Within HSE06, BaSiF₆ (barium hexafluorosilicate) (R-3m, No. 166) is found to have a calculated minimum direct band gap of 10.17 eV. Within r²SCAN, InO₅RhTi (P1, No. 1) is found to have a calculated band gap of 1.41 eV. Within HSE06, La2GaSi (P21/m) is found to have a calculated band gap of 0.00 eV. Within r²SCAN+rVV10, Bi2MoO5 (P1) is found to have a formation energy of -1.66 eV/atom. Within r²SCAN+U, AgF₆Mn (P-1, No. 2) is found to have a bulk modulus B0 of 34 GPa. Within r²SCAN+rVV10, BiCs₃PtSr (Pmn2₁, No. 31) is found to have a formation energy of -0.52 eV/atom. Within r²SCAN+DMFT at 600 K with a fixed double counting, paramagnetic, Co₂Mg₃Ru (P-3m1, No. 164) (double counting: fixed, bands: r2scan, kelvin: 600) is found to have a DMFT spectral gap in the paramagnetic state of 0.0 eV, a maximum persistent local magnetic moment along one axis in the paramagnetic state (DMFT) of 0.66 μB and a maximum root-mean-square z component of the instantaneous local moment in DMFT of 1.46 μB. Cu₂InNi (C2/m, No. 12) was studied in r²SCAN, where its volume per atom equals 14.1 Å3/atom. Hf₄Mo (P2₁3, No. 198) (treated as non-magnetic) was studied in r²SCAN, where its calculated band gap equals 0.00 eV. Within r²SCAN with spin-orbit coupling, BaBiIn₂Sb (R-3m, No. 166) is found to have a band gap calculated with r2SCAN including spin-orbit coupling of 0.20 eV. Ga₃Mg₄Mn₃ (Cmcm, No. 63) was studied in r²SCAN, where its formation energy equals -0.17 eV/atom. Mg₄Mn₃NiO₈ (C2/m, No. 12) was studied in r²SCAN+U, where its volume per atom equals 9.9 Å3/atom. Within r²SCAN, AuF₇SnSr (P-1, No. 2) is found to have a formation energy of -2.79 eV/atom. Gd₃O₁₂Y₅ (P1, No. 1) was studied in r²SCAN, where its shear elastic modulus equals 63 GPa and its modulus of elasticity in tension equals 165 GPa. Within r²SCAN+rVV10, Li₂BeF₄ (FLiBe) (Fd-3m, No. 227) is found to have a density ρ of 2.89 g/cm³, a formation energy ΔEcp relative to the most competing phases of 0 meV/atom and an E_coh per atom of 4.88 eV/atom. Ga₂GeMgO₆ (C2/c, No. 15) was studied in r²SCAN, where its formation energy equals -2.20 eV/atom.